Calculated properties

Formula & Symmetry & System & Theory & Workfunction [eV] \\
\hline
SrNiC$_2$ (102) & Amm2 & top layer Ni, then Sr & DFT-r2SCAN & 2.81 \\
Ba$_5$As$_3$ (10$\bar{1}$1) & P6$_3$/mcm & top layer Ba, then As & r2SCAN+rVV10 & 2.36 \\
spinel Yb$_2$MgS$_4$ (110) & - & top layer 0.5 S (out of YbS$_2$), then YbMgS$_2$ & DFT-r2SCAN & 6.54 \\
(001)-oriented NdRu2Ge2 surface & I4/mmm, #139 & Nd-terminated, with Ge beneath & DFT-r2SCAN & 2.17 \\
TiTa$_2$AlC$_2$ (10$\bar{1}$0) & P6$_3$/mmc & top layer 0.5 Al (out of TiAl), then Ta (out of TaC), C (out of TaC), TiAl$_{0.5}$ (out of TiAl) and TaC & DFT-r2SCAN & 4.12 \\
SrCaZnIn (110) & F$\bar{4}$3m & top layer SrCaZnIn, then SrCaZnIn & DFT-r2SCAN & 3.06 \\
ScNi$_2$ (110) & Fd$\bar{3}$m & top layer Ni, then ScNi & DFT-r2SCAN & 4.17 \\
Ti$_4$ZnN$_2$ (010) & Cmcm & top layer 2 Ti, then Ti & DFT-r2SCAN & 3.82 \\